Relaxed structures from a DFT study of CdTe (F-43m); in biaxial tension in (111)

They can include metastable forms, forms that only their symmetry keeps from distorting, and reference structures, such as a clean host or a free molecule. Many lattices were held, and may come from another functional.

The crystal (CdTe), relaxed in r2SCAN with its biaxial tensile strain held at 0.8% and its other strains free:
{"group": "R3m", "cell": {"a": 4.671, "c": 11.277}, "sites": [["Cd", "3a", 0, 0, 0.9991], ["Te", "3a", 0, 0, 0.2509]]}

The crystal (CdTe), relaxed in r2SCAN with its biaxial tensile strain held at 2% and its other strains free:
{"group": "R3m", "cell": {"a": 4.727, "c": 11.169}, "sites": [["Cd", "3a", 0, 0, 0.9976], ["Te", "3a", 0, 0, 0.2524]]}

The crystal (CdTe), relaxed in r2SCAN with its biaxial tensile strain held at 4% and its other strains free:
{"group": "R3m", "cell": {"a": 4.819, "c": 11.001}, "sites": [["Cd", "3a", 0, 0, 0.9956], ["Te", "3a", 0, 0, 0.2544]]}

The crystal (CdTe), relaxed in r2SCAN with its biaxial tensile strain held at 6% and its other strains free:
{"group": "R3m", "cell": {"a": 4.912, "c": 10.845}, "sites": [["Cd", "3a", 0, 0, 0.9938], ["Te", "3a", 0, 0, 0.2562]]}

The crystal (CdTe), relaxed in r2SCAN with its biaxial tensile strain held at 8% and its other strains free:
{"group": "R3m", "cell": {"a": 5.005, "c": 10.703}, "sites": [["Cd", "3a", 0, 0, 0.9923], ["Te", "3a", 0, 0, 0.2577]]}

The crystal (CdTe), relaxed in r2SCAN with its biaxial tensile strain held at 10% and its other strains free:
{"group": "R3m", "cell": {"a": 5.097, "c": 10.573}, "sites": [["Cd", "3a", 0, 0, 0.991], ["Te", "3a", 0, 0, 0.259]]}

The crystal (CdTe), relaxed in r2SCAN with its biaxial tensile strain held at 12% and its other strains free:
{"group": "R3m", "cell": {"a": 5.19, "c": 10.456}, "sites": [["Cd", "3a", 0, 0, 0.99], ["Te", "3a", 0, 0, 0.26]]}

The crystal (CdTe), relaxed in r2SCAN with its biaxial tensile strain held at 14% and its other strains free:
{"group": "R3m", "cell": {"a": 5.283, "c": 10.351}, "sites": [["Cd", "3a", 0, 0, 0.9891], ["Te", "3a", 0, 0, 0.2609]]}

The crystal (CdTe), relaxed in r2SCAN with its biaxial tensile strain held at 16% and its other strains free:
{"group": "R3m", "cell": {"a": 5.376, "c": 10.257}, "sites": [["Cd", "3a", 0, 0, 0.9884], ["Te", "3a", 0, 0, 0.2616]]}

The crystal (CdTe), relaxed in r2SCAN with its biaxial tensile strain held at 18% and its other strains free:
{"group": "R3m", "cell": {"a": 5.468, "c": 10.17}, "sites": [["Cd", "3a", 0, 0, 0.9878], ["Te", "3a", 0, 0, 0.2622]]}

The crystal (CdTe), relaxed in r2SCAN with its biaxial tensile strain held at 22% and its other strains free:
{"group": "R3m", "cell": {"a": 5.654, "c": 10.016}, "sites": [["Cd", "3a", 0, 0, 0.9869], ["Te", "3a", 0, 0, 0.2631]]}

The crystal (CdTe), relaxed in r2SCAN with its biaxial tensile strain held at 24% and its other strains free:
{"group": "R3m", "cell": {"a": 5.746, "c": 9.948}, "sites": [["Cd", "3a", 0, 0, 0.9866], ["Te", "3a", 0, 0, 0.2634]]}

The crystal (CdTe), relaxed in r2SCAN with its biaxial tensile strain held at 26% and its other strains free:
{"group": "R3m", "cell": {"a": 5.839, "c": 9.885}, "sites": [["Cd", "3a", 0, 0, 0.9862], ["Te", "3a", 0, 0, 0.2638]]}

The crystal (CdTe), relaxed in r2SCAN with its biaxial tensile strain held at 20% and its other strains free:
{"group": "R3m", "cell": {"a": 5.561, "c": 10.089}, "sites": [["Cd", "3a", 0, 0, 0.9874], ["Te", "3a", 0, 0, 0.2626]]}

The crystal (CdTe), relaxed in PBEsol with its biaxial tensile strain held at 0.8% and its other strains free:
{"group": "R3m", "cell": {"a": 4.625, "c": 11.164}, "sites": [["Cd", "3a", 0, 0, 0.999], ["Te", "3a", 0, 0, 0.251]]}

The crystal (CdTe), relaxed in PBEsol with its biaxial tensile strain held at 2% and its other strains free:
{"group": "R3m", "cell": {"a": 4.68, "c": 11.054}, "sites": [["Cd", "3a", 0, 0, 0.9976], ["Te", "3a", 0, 0, 0.2524]]}

The crystal (CdTe), relaxed in PBEsol with its biaxial tensile strain held at 4% and its other strains free:
{"group": "R3m", "cell": {"a": 4.772, "c": 10.882}, "sites": [["Cd", "3a", 0, 0, 0.9954], ["Te", "3a", 0, 0, 0.2546]]}

The crystal (CdTe), relaxed in PBEsol with its biaxial tensile strain held at 6% and its other strains free:
{"group": "R3m", "cell": {"a": 4.864, "c": 10.724}, "sites": [["Cd", "3a", 0, 0, 0.9935], ["Te", "3a", 0, 0, 0.2565]]}

The crystal (CdTe), relaxed in PBEsol with its biaxial tensile strain held at 8% and its other strains free:
{"group": "R3m", "cell": {"a": 4.955, "c": 10.581}, "sites": [["Cd", "3a", 0, 0, 0.9919], ["Te", "3a", 0, 0, 0.2581]]}

The crystal (CdTe), relaxed in PBEsol with its biaxial tensile strain held at 10% and its other strains free:
{"group": "R3m", "cell": {"a": 5.047, "c": 10.45}, "sites": [["Cd", "3a", 0, 0, 0.9905], ["Te", "3a", 0, 0, 0.2595]]}

The crystal (CdTe), relaxed in PBEsol with its biaxial tensile strain held at 12% and its other strains free:
{"group": "R3m", "cell": {"a": 5.139, "c": 10.333}, "sites": [["Cd", "3a", 0, 0, 0.9894], ["Te", "3a", 0, 0, 0.2606]]}

The crystal (CdTe), relaxed in PBEsol with its biaxial tensile strain held at 14% and its other strains free:
{"group": "R3m", "cell": {"a": 5.231, "c": 10.229}, "sites": [["Cd", "3a", 0, 0, 0.9884], ["Te", "3a", 0, 0, 0.2616]]}

The crystal (CdTe), relaxed in PBEsol with its biaxial tensile strain held at 16% and its other strains free:
{"group": "R3m", "cell": {"a": 5.322, "c": 10.135}, "sites": [["Cd", "3a", 0, 0, 0.9876], ["Te", "3a", 0, 0, 0.2624]]}

The crystal (CdTe), relaxed in PBEsol with its biaxial tensile strain held at 18% and its other strains free:
{"group": "R3m", "cell": {"a": 5.414, "c": 10.05}, "sites": [["Cd", "3a", 0, 0, 0.987], ["Te", "3a", 0, 0, 0.263]]}

The crystal (CdTe), relaxed in PBEsol with its biaxial tensile strain held at 22% and its other strains free:
{"group": "R3m", "cell": {"a": 5.598, "c": 9.906}, "sites": [["Cd", "3a", 0, 0, 0.9861], ["Te", "3a", 0, 0, 0.2639]]}

The crystal (CdTe), relaxed in PBEsol with its biaxial tensile strain held at 24% and its other strains free:
{"group": "R3m", "cell": {"a": 5.69, "c": 9.841}, "sites": [["Cd", "3a", 0, 0, 0.9857], ["Te", "3a", 0, 0, 0.2643]]}

The crystal (CdTe), relaxed in PBEsol with its biaxial tensile strain held at 26% and its other strains free:
{"group": "R3m", "cell": {"a": 5.781, "c": 9.783}, "sites": [["Cd", "3a", 0, 0, 0.9854], ["Te", "3a", 0, 0, 0.2646]]}

The crystal (CdTe), relaxed in PBEsol with its biaxial tensile strain held at 20% and its other strains free:
{"group": "R3m", "cell": {"a": 5.506, "c": 9.973}, "sites": [["Cd", "3a", 0, 0, 0.9865], ["Te", "3a", 0, 0, 0.2635]]}

The crystal (CdTe), relaxed in RPBE with its biaxial tensile strain held at 0.8% and its other strains free:
{"group": "R3m", "cell": {"a": 4.787, "c": 11.569}, "sites": [["Cd", "3a", 0, 0, 0.9993], ["Te", "3a", 0, 0, 0.2507]]}

The crystal (CdTe), relaxed in RPBE with its biaxial tensile strain held at 2% and its other strains free:
{"group": "R3m", "cell": {"a": 4.844, "c": 11.476}, "sites": [["Cd", "3a", 0, 0, 0.9982], ["Te", "3a", 0, 0, 0.2518]]}

The crystal (CdTe), relaxed in RPBE with its biaxial tensile strain held at 4% and its other strains free:
{"group": "R3m", "cell": {"a": 4.939, "c": 11.329}, "sites": [["Cd", "3a", 0, 0, 0.9966], ["Te", "3a", 0, 0, 0.2534]]}

The crystal (CdTe), relaxed in RPBE with its biaxial tensile strain held at 6% and its other strains free:
{"group": "R3m", "cell": {"a": 5.034, "c": 11.202}, "sites": [["Cd", "3a", 0, 0, 0.9955], ["Te", "3a", 0, 0, 0.2545]]}

The crystal (CdTe), relaxed in RPBE with its biaxial tensile strain held at 8% and its other strains free:
{"group": "R3m", "cell": {"a": 5.129, "c": 11.087}, "sites": [["Cd", "3a", 0, 0, 0.9945], ["Te", "3a", 0, 0, 0.2555]]}

The crystal (CdTe), relaxed in RPBE with its biaxial tensile strain held at 10% and its other strains free:
{"group": "R3m", "cell": {"a": 5.224, "c": 10.981}, "sites": [["Cd", "3a", 0, 0, 0.9937], ["Te", "3a", 0, 0, 0.2563]]}

The crystal (CdTe), relaxed in RPBE with its biaxial tensile strain held at 12% and its other strains free:
{"group": "R3m", "cell": {"a": 5.319, "c": 10.886}, "sites": [["Cd", "3a", 0, 0, 0.9931], ["Te", "3a", 0, 0, 0.2569]]}

The crystal (CdTe), relaxed in RPBE with its biaxial tensile strain held at 14% and its other strains free:
{"group": "R3m", "cell": {"a": 5.414, "c": 10.803}, "sites": [["Cd", "3a", 0, 0, 0.9926], ["Te", "3a", 0, 0, 0.2574]]}

The crystal (CdTe), relaxed in RPBE with its biaxial tensile strain held at 16% and its other strains free:
{"group": "R3m", "cell": {"a": 5.509, "c": 10.734}, "sites": [["Cd", "3a", 0, 0, 0.9923], ["Te", "3a", 0, 0, 0.2577]]}

The crystal (CdTe), relaxed in RPBE with its biaxial tensile strain held at 20% and its other strains free:
{"group": "R3m", "cell": {"a": 5.699, "c": 10.623}, "sites": [["Cd", "3a", 0, 0, 0.9921], ["Te", "3a", 0, 0, 0.2579]]}

The crystal (CdTe), relaxed in RPBE with its biaxial tensile strain held at 22% and its other strains free:
{"group": "R3m", "cell": {"a": 5.794, "c": 10.568}, "sites": [["Cd", "3a", 0, 0, 0.9921], ["Te", "3a", 0, 0, 0.2579]]}

The crystal (CdTe), relaxed in RPBE with its biaxial tensile strain held at 24% and its other strains free:
{"group": "R3m", "cell": {"a": 5.889, "c": 10.531}, "sites": [["Cd", "3a", 0, 0, 0.9921], ["Te", "3a", 0, 0, 0.2579]]}

The crystal (CdTe), relaxed in RPBE with its biaxial tensile strain held at 18% and its other strains free:
{"group": "R3m", "cell": {"a": 5.604, "c": 10.671}, "sites": [["Cd", "3a", 0, 0, 0.9921], ["Te", "3a", 0, 0, 0.2579]]}
